## CH3CC adsorbed on Si/Ti-terminated Ti5Si3(0001)
optB88-vdW//rev-vdW-DF2 results
remark: the same calculation in rev-vdW-DF2 missed its lab check; its magnetic state may differ from rev-vdW-DF2's; the program warned about an electronic state
formation energy with CH₄(g) and H₂(g) as reference states: 1.39 eV

## Ga₂O₃ in the amorphous state, Ga atom (with a share of the trapped electrons; neighbours O at 1.88, 1.98 and 2.04 Å; nearest metal Ga at 2.63 Å; 1.52 Å from the defect) at an O vacancy (charge 0; the missing O was bonded to 3 Ga; nearest metals Ga at 1.5 Å, Ga at 1.6 Å, Ga at 2.5 Å, Ga at 3.3 Å and Ga at 3.3 Å)
r2SCAN meta-GGA results
remark: such values missed their lab check; a learned potential made the glass
C_Q (e²qQ/h) of ⁷¹Ga: -29.0 MHz
ηQ: 0.73